DFT results

compound & system & theory & remark & result \\
\hline
gaseous MoH2Cl3 & name: trichlorodihydridomolybdenum & ωB97X-D3(BJ) & - & zero-point energy 0.482 eV; lowest harmonic vibrational wavenumber 58 cm⁻¹; ω$_{max}$ (harmonic) 2143 cm⁻¹ \\
gaseous NbF2Cl2⁻ & triplet, anion of: dichlorodifluoroniobium & ωB97X-D3(BJ) & a ground state's spin is unsure & zero-point energy 0.141 eV; lowest harmonic vibrational wavenumber 58 cm⁻¹; ω$_{max}$ (harmonic) 577 cm⁻¹ \\
gaseous ScCl3(OH2)⁻ & doublet, anion of: aquatrichloroscandium & ωB97X-D3(BJ) & - & zero-point energy 0.766 eV; lowest harmonic vibrational wavenumber 46 cm⁻¹; ω$_{max}$ (harmonic) 3785 cm⁻¹ \\
gaseous MgCl(NH2) & name: amidochloromagnesium & ωB97X-D3(BJ) & - & zero-point energy 0.690 eV; lowest harmonic vibrational wavenumber 121 cm⁻¹; ω$_{max}$ (harmonic) 3672 cm⁻¹ \\
gaseous Sc(MeCp)⁻ & doublet, anion of: (methylcyclopentadienyl)scandium & ωB97X-D3(BJ) & - & zero-point energy 3.015 eV \\
gaseous Hf(iPr)(OMe)3⁺ & doublet, cation of: isopropyltrimethoxohafnium & ωB97X-D3(BJ) & - & zero-point energy 5.891 eV \\
gaseous LaCp & name: (cyclopentadienyl)lanthanum & ωB97X-D3(BJ) & a ground state's spin is unsure & zero-point energy 2.265 eV \\
gaseous MoH6⁺ & doublet, rearranged, cation of: molybdenum hexahydride & ωB97X-D3(BJ) & - & zero-point energy 1.254 eV; lowest harmonic vibrational wavenumber 321 cm⁻¹; ω$_{max}$ (harmonic) 2667 cm⁻¹ \\